Computed values

| Formula | Space group | Method | Remark | Result |
|---|---|---|---|---|
| rhombohedral Ba1 Ga1 Li2 | R-3m | vdW-DF-C09 | - | incompressibility 22 GPa |
| trigonal ordered TiSe1.2Te0.8 | P-3m1 | r²SCAN | - | density of states within about 0.4 eV of the Fermi energy 0.421 states/eV per atom |
| rhombohedral Cu4 Pt3 | R3m | PET-OMat-S (machine-learned potential) | - | lowest ω_opt(Γ) (< 0 if imaginary) 34.04 cm-1 |
| rhombohedral Ca1 O3 Sb1 | R-3 | Hartree-Fock | - | median optical excitation energy 15.27 eV |
| Rh2AuGe | Fm-3m | RPA@r2SCAN | - | formation energy per atom -0.1 eV/atom |
| HfTiRhAg3 | P4mm | SCAN | - | net magnetic moment μ 0.1 μB/atom |
| tetragonal Ir6 Sc1 V1 | P4/mmm | HSE | doubtful: it includes the strain energy of another functional's geometry | formation energy per atom -0.7 eV/atom |
| tetragonal Nb4 Rh5 V1 | P4/mmm | PET-OMat-S (machine-learned potential) | - | incompressibility 211 GPa |
| LaIrFeB2 | I-4m2 | LDA | - | density of states within about 0.2 eV of the Fermi energy 0.451 states/eV per atom |
| orthorhombic Mo3 O8 Pb1 | Immm | HSE | - | maximum spin magnetic moment on a single atom 1.644 Bohr magnetons |
| hexagonal Au1 P1 Sr1 | P63/mmc | CAM-B3LYP | - | theoretical bandgap 2.3 eV |
| SrMgAl4 | P6/mmm | r²SCAN | - | incompressibility 48 GPa |